DFT results

crystal, space group, case, theory, result
wurtzite gallium nitride, "P63mc, no. 186", "pair made of an aluminum dopant on a gallium site and lithium in an interstitial position (Al_{Ga}–Li_{i}), charge +1, atom: N with 1 Al at 1.92 Å, 1 Li at 1.97 Å and 3 Ga at 2.00 to 2.02 Å, 1.9 Å from the defect", r²SCAN, QTAIM atomic charge of N in the ground state -1.84 e; change in N Bader charge relative to the perfect crystal -0.23 e
wurtzite AlN, P63mc, "Hf on Al's site next to O on N's site, charge 0", r²SCAN, "Q_N (Bader, single atom at r = 3.3 Å from the defect centre) -2.41 e; N Bader charge (mean of 2 atoms, 3.5 Å from defect centre) -2.40 e; Al Bader charge (mean of 2 atoms, 3.7 Å from defect centre) 2.40 e"